Computed values

* 2D heterostructure PtSeTe/WS2: r²SCAN+rVV10 with HSE06 band edges barrier height for electrons going from WS2 to PtSeTe 0.0416 eV
* 2D heterostructure SnS2/SiH: r²SCAN+rVV10 with HSE06 band edges (remark: unreliable, as it has next to no gap) barrier height for electrons going from SiH to SnS2 -2.28 eV
* Bi2Te2S on ZrNBr: r²SCAN+rVV10 with HSE06 band edges barrier height for electrons going from ZrNBr to Bi2Te2S -0.477 eV
* MoO3 on CdI2: r²SCAN+rVV10 with HSE06 band edges (remark: unreliable, as it has next to no gap) barrier height for electrons going from CdI2 to MoO3 -2.63 eV
* MoSeTe on WSe2: r²SCAN+rVV10 with HSE06 band edges barrier height for electrons going from WSe2 to MoSeTe 0.0833 eV
* PtSe2 on Bi2Te2S: r²SCAN+rVV10 with HSE06 band edges barrier height for electrons going from Bi2Te2S to PtSe2 0.868 eV
* 2D heterostructure WSe2/MoSSe: r²SCAN+rVV10 with HSE06 band edges barrier height for electrons going from MoSSe to WSe2 0.122 eV
* 2D heterostructure WTeS/WSe2: r²SCAN+rVV10 with HSE06 band edges barrier height for electrons going from WSe2 to WTeS -0.839 eV
* 2D heterostructure MoxW1−xTe2 (x = 0.75)/MoSe2: r²SCAN+rVV10 with HSE06 band edges barrier height for electrons going from MoSe2 to Mo0.75W0.25Te2 0.101 eV
* MoSe2 on PtSSe: r²SCAN+rVV10 with HSE06 band edges barrier height for electrons going from PtSSe to MoSe2 0.0374 eV
* MoTeS on PtTeSe: r²SCAN+rVV10 with HSE06 band edges barrier height for electrons going from PtTeSe to MoTeS -0.179 eV
* 2D heterostructure In2Se3-oct/GaS: r²SCAN+rVV10 with HSE06 band edges barrier height for electrons going from GaS to In2Se3-oct -1.83 eV
* 2D heterostructure HfS2/phosphorene: r²SCAN+rVV10 with HSE06 band edges barrier height for electrons going from phosphorene to HfS2 -0.948 eV
* 2D heterostructure MoTe2/WTe2: r²SCAN+rVV10 with HSE06 band edges barrier height for electrons going from WTe2 to MoTe2 -0.0909 eV
* 2D heterostructure PdSe2/MoS2: r²SCAN+rVV10 with HSE06 band edges barrier height for electrons going from MoS2 to PdSe2 0.409 eV
* 2D heterostructure HfSeS/PtTeSe: r²SCAN+rVV10 with HSE06 band edges barrier height for electrons going from PtTeSe to HfSeS -0.192 eV